{"formula": "monoclinic CaLa2YS4", "sg": "P2/m", "xc": "DFT (r2SCAN)", "σ_abs/V for a small spherical nanoparticle in water at λ = 400–700 nm [μm²/μm³]": 35, "σ_abs/V for a small spherical nanoparticle in water at λ = 700–1350 nm [μm²/μm³]": 22}
{"formula": "tetragonal TlAg2AsO4", "sg": "I-42m", "xc": "DFT (r2SCAN)", "E_form [eV/atom]": -0.90}
{"formula": "hexagonal Ti4CuC2S", "sg": "P-6m2", "xc": "DFT (r2SCAN)", "principal EFG component Vzz at the Cu site [×10²¹ V/m²]": -3.05, "asymmetry parameter η of the Cu EFG tensor": 0.00, "absolute value of the nuclear quadrupole coupling constant of copper [MHz]": 16.2, "highest nuclear quadrupole resonance frequency of copper [MHz]": 8.11, "principal EFG component Vzz at the C site [×10²¹ V/m²]": 0.27, "asymmetry parameter η of the C EFG tensor": 0.00}
{"formula": "cubic LaCu5", "sg": "F-43m", "xc": "DFT (r2SCAN)", "principal EFG component Vzz at the La site [×10²¹ V/m²]": 0.00}
{"formula": "rhombohedral Ba3HoInS6", "sg": "R-3c", "xc": "r2SCAN+rVV10", "E_form [eV/atom]": -2.15}
{"formula": "monoclinic CaEuBr4", "sg": "P2/m", "xc": "r2SCAN+rVV10", "site-resolved magnetic moment (Eu) [μ_B]": 6.89}
{"formula": "triclinic Dy2Zn(SO4)2(TeO3)2", "sg": "P-1", "xc": "DFT (r2SCAN)", "average Bader charge of Dy [e]": 2.32, "average Bader charge of Zn [e]": 1.42, "average Bader charge of Te [e]": 2.41, "average Bader charge of S [e]": 4.10, "average Bader charge of O [e]": -1.36}
{"formula": "monoclinic CaLaGa3OS6", "sg": "P21", "xc": "DFT (r2SCAN)", "5d orbital population per La atom (occupied states)": 1.4, "centre of gravity of the occupied La 5d states with respect to the top of the valence band [eV]": -2.49, "4f orbital population per La atom (occupied states)": 0.2, "centre of gravity of the occupied La 4f states with respect to the top of the valence band [eV]": -1.46, "4s orbital population per Ga atom (occupied states)": 0.9, "centre of gravity of the occupied Ga 4s states with respect to the top of the valence band [eV]": -7.13}
{"formula": "rhombohedral CaPu2F7", "sg": "R-3m", "xc": "r2SCAN+U", "net magnetization [μ_B/atom]": 1.10}
{"formula": "cubic ScTiRhPt", "sg": "F-43m", "xc": "DFT (r2SCAN)", "reflectance trough wavelength [nm]": 510, "dip reflectance [%]": 30}
{"formula": "Y2RhCu", "sg": "Fm-3m", "xc": "DFT (r2SCAN)", "average Bader volume per Y atom [Å3]": 15.5, "average Bader volume per Rh atom [Å3]": 28.6, "average Bader volume per Cu atom [Å3]": 21.7}
{"formula": "monoclinic MnRu2", "sg": "Cm", "xc": "DFT (r2SCAN)", "theoretical electronic band gap [eV]": 0.00}
{"formula": "monoclinic Y6GaTe5", "sg": "C2/m", "xc": "r2SCAN+rVV10", "σ_abs/V for a small spherical nanoparticle in water at λ = 400–700 nm [μm²/μm³]": 17, "σ_abs/V for a small spherical nanoparticle in water at λ = 700–1350 nm [μm²/μm³]": 14}
{"formula": "SrIn2O4", "sg": "Pnma", "xc": "DFT (r2SCAN)", "average Bader charge of Sr [e]": 1.59, "average Bader charge of In [e]": 1.91, "average Bader charge of O [e]": -1.35}
{"formula": "Ti5IrPt4", "sg": "P4/mmm", "xc": "DFT (r2SCAN)", "net magnetization [μ_B/atom]": 0.00}
{"formula": "hexagonal Ir2Al5", "sg": "P63/mmc", "xc": "DFT (r2SCAN)", "lightness (L*)": 74, "CIELAB a*": -2, "b*": 7, "chroma (C*ab)": 7}